Simulation summary

optB88-vdW//rev-vdW-DF2 gives the reaction PhEt* + O* → cyclo[C(CHCH3)CHCHCHCHCH]* + OH* on Ru(0001) (PhEt: ethylbenzene) (remark: not checked against measurements) a ΔE$_r$ (each adsorbed species calculated separately) of 0.15 eV.